Simulation summary

formula  symmetry  theory  remark  result
trigonal C2Cl2Zr3  P3m1, #156  DFT (r2SCAN)  -  ratio of the second-greatest to the greatest of the three principal plasma energies 1; share of sunlight that a flat surface absorbs 57 %; transmittance of daylight through a film 200 nm thick 0.00 %; plasmonic quality −ε1/ε2 at 555 nm 0.00; reflectance at 555 nm 24 %; contrast of the reflectance between polarisations at 555 nm 20 points
orthorhombic LaTe3  Cmcm, #63  DFT (r2SCAN)  -  ratio of the second-greatest to the greatest of the three principal plasma energies 0.98; share of sunlight that a flat surface absorbs 43 %; transmittance of daylight through a film 10 nm thick 73 %; plasmonic quality −ε1/ε2 at 633 nm 0.82; reflectance at 633 nm 63 %; contrast of the reflectance between polarisations at 633 nm 55 points
tetragonal GaO4V2  I41/amd, #141  DFT (r2SCAN)  -  ratio of the second-greatest to the greatest of the three principal plasma energies 1; share of sunlight that a flat surface absorbs 81 %; transmittance of daylight through a film 10 nm thick 86 %; plasmonic quality −ε1/ε2 at 633 nm 0.00; reflectance at 633 nm 15 %; mean ε2 of the transitions between bands from 800 to 2500 nm 0.4
fluorite-type CoSi2  Fm-3m  DFT (r2SCAN)  -  ratio of the second-greatest to the greatest of the three principal plasma energies 1; share of sunlight that a flat surface absorbs 42 %; transmittance of daylight through a film 10 nm thick 60 %; plasmonic quality −ε1/ε2 at 633 nm 0.00; reflectance at 633 nm 24 %; contrast of the reflectance between polarisations at 633 nm 0 points
hexagonal B4W  P63/mmc, #194  DFT (r2SCAN)  -  ratio of the second-greatest to the greatest of the three principal plasma energies 0.47; share of sunlight that a flat surface absorbs 50 %; transmittance of daylight through a film 10 nm thick 25 %; plasmonic quality −ε1/ε2 at 350 nm 0.00; reflectance at 350 nm 37 %; contrast of the reflectance between polarisations at 350 nm 5 points
trigonal InSb7Sn4  P-3m1, #164  r2SCAN+rVV10  -  ratio of the second-greatest to the greatest of the three principal plasma energies 1; share of sunlight that a flat surface absorbs 17 %; transmittance of daylight through a film 10 nm thick 13 %; plasmonic quality −ε1/ε2 at 633 nm 1.39; reflectance at 633 nm 84 %; contrast of the reflectance between polarisations at 633 nm 0 points
orthorhombic Au4Cs  Fmmm, #69  DFT (r2SCAN)  -  ratio of the second-greatest to the greatest of the three principal plasma energies 0.94; share of sunlight that a flat surface absorbs 45 %; transmittance of daylight through a film 10 nm thick 66 %; plasmonic quality −ε1/ε2 at 633 nm 1.01; reflectance at 633 nm 51 %; contrast of the reflectance between polarisations at 633 nm 61 points
orthorhombic AsSeZr  Immm, #71  DFT (r2SCAN)  only rough, in a semimetal  ratio of the second-greatest to the greatest of the three principal plasma energies 0.49
tetragonal NV2  P42/mnm, #136  DFT (r2SCAN)  -  ratio of the second-greatest to the greatest of the three principal plasma energies 1; share of sunlight that a flat surface absorbs 38 %; transmittance of daylight through a film 10 nm thick 22 %; plasmonic quality −ε1/ε2 at 633 nm 0.32; reflectance at 633 nm 63 %; contrast of the reflectance between polarisations at 633 nm 10 points
trigonal BaSi4Sr  P-3m1, #164  DFT (r2SCAN)  -  ratio of the second-greatest to the greatest of the three principal plasma energies 1; share of sunlight that a flat surface absorbs 59 %; transmittance of daylight through a film 10 nm thick 33 %; plasmonic quality −ε1/ε2 at 250 nm 0.41; reflectance at 250 nm 56 %; contrast of the reflectance between polarisations at 250 nm 17 points
Pd16S7  I-43m  DFT (r2SCAN)  -  ratio of the second-greatest to the greatest of the three principal plasma energies 1; share of sunlight that a flat surface absorbs 49 %; transmittance of daylight through a film 10 nm thick 34 %; plasmonic quality −ε1/ε2 at 633 nm 0.00; reflectance at 633 nm 45 %; contrast of the reflectance between polarisations at 633 nm 0 points
orthorhombic AgGaMg  Pnma, #62  DFT (r2SCAN)  -  ratio of the second-greatest to the greatest of the three principal plasma energies 0.93; share of sunlight that a flat surface absorbs 30 %; transmittance of daylight through a film 10 nm thick 15 %; plasmonic quality −ε1/ε2 at 300 nm 1.71; reflectance at 300 nm 73 %; contrast of the reflectance between polarisations at 300 nm 4 points
CsBa5Ta4Nb2O18  P-6m2  DFT (r2SCAN)  -  ratio of the second-greatest to the greatest of the three principal plasma energies 1; share of sunlight that a flat surface absorbs 76 %; transmittance of daylight through a film 10 nm thick 84 %; plasmonic quality −ε1/ε2 at 633 nm 0.00; reflectance at 633 nm 15 %; contrast of the reflectance between polarisations at 633 nm 8 points
Mo2O3N  P21  DFT (r2SCAN)  -  ratio of the second-greatest to the greatest of the three principal plasma energies 0.96; share of sunlight that a flat surface absorbs 65 %; transmittance of daylight through a film 200 nm thick 1 %; plasmonic quality −ε1/ε2 at 555 nm 0.00; reflectance at 555 nm 31 %; contrast of the reflectance between polarisations at 555 nm 12 points
hexagonal Rh3Te4  P63/mmc, #194  DFT (r2SCAN)  -  ratio of the second-greatest to the greatest of the three principal plasma energies 0.61; share of sunlight that a flat surface absorbs 38 %; plasmonic quality −ε1/ε2 at 1064 nm 0.28; reflectance at 1064 nm 71 %; contrast of the reflectance between polarisations at 1064 nm 3 points
Co3NiSi8  Pm-3m  DFT (r2SCAN)  -  ratio of the second-greatest to the greatest of the three principal plasma energies 1; share of sunlight that a flat surface absorbs 45 %; transmittance of daylight through a film 10 nm thick 52 %; plasmonic quality −ε1/ε2 at 633 nm 0.00; reflectance at 633 nm 23 %; contrast of the reflectance between polarisations at 633 nm 0 points
D022 HfAl3  I4/mmm  DFT (r2SCAN)  -  ratio of the second-greatest to the greatest of the three principal plasma energies 1; share of sunlight that a flat surface absorbs 47 %; transmittance of daylight through a film 10 nm thick 16 %; plasmonic quality −ε1/ε2 at 633 nm 0.00; reflectance at 633 nm 48 %; contrast of the reflectance between polarisations at 633 nm 15 points
CaNd3Sc4Te8  P-3m1  DFT (r2SCAN)  -  ratio of the second-greatest to the greatest of the three principal plasma energies 1; share of sunlight that a flat surface absorbs 61 %; transmittance of daylight through a film 10 nm thick 69 %; plasmonic quality −ε1/ε2 at 633 nm 0.00; reflectance at 633 nm 20 %; contrast of the reflectance between polarisations at 633 nm 2 points
rhombohedral NdScTe2  R-3m, #166  DFT (r2SCAN)  -  ratio of the second-greatest to the greatest of the three principal plasma energies 0.97; share of sunlight that a flat surface absorbs 48 %; transmittance of daylight through a film 10 nm thick 78 %; plasmonic quality −ε1/ε2 at 633 nm 0.33; reflectance at 633 nm 33 %; contrast of the reflectance between polarisations at 633 nm 5 points
orthorhombic S4Sc6Zn  Cmcm, #63  DFT (r2SCAN)  -  ratio of the second-greatest to the greatest of the three principal plasma energies 0.91; share of sunlight that a flat surface absorbs 45 %; transmittance of daylight through a film 10 nm thick 47 %; plasmonic quality −ε1/ε2 at 633 nm 0.56; reflectance at 633 nm 58 %; contrast of the reflectance between polarisations at 633 nm 10 points
hexagonal Au3Cs  P-62m, #189  DFT (r2SCAN)  -  ratio of the second-greatest to the greatest of the three principal plasma energies 1; share of sunlight that a flat surface absorbs 41 %; transmittance of daylight through a film 10 nm thick 67 %; plasmonic quality −ε1/ε2 at 633 nm 0.98; reflectance at 633 nm 50 %; contrast of the reflectance between polarisations at 633 nm 58 points
monoclinic Ag2GeHgSe3Te  Cm, #8  r2SCAN+rVV10  only rough, in a semimetal  ratio of the second-greatest to the greatest of the three principal plasma energies 0.52
ZrPtBe  Pnma  DFT (r2SCAN)  -  ratio of the second-greatest to the greatest of the three principal plasma energies 0.82; share of sunlight that a flat surface absorbs 44 %; transmittance of daylight through a film 10 nm thick 28 %; plasmonic quality −ε1/ε2 at 633 nm 0.07; reflectance at 633 nm 53 %; contrast of the reflectance between polarisations at 633 nm 10 points
hexagonal CuIn4N4  P-6m2, #187  DFT (r2SCAN)  only rough, in a semimetal  ratio of the second-greatest to the greatest of the three principal plasma energies 0.72